Simulation summary

GaAlP₂ in P3m1, +3% uniaxial strain along [11-20]; GGA-PBEsol; elastic strain energy: 7.038 meV/atom; axial stress under uniaxial loading (tensile positive): 3.675 GPa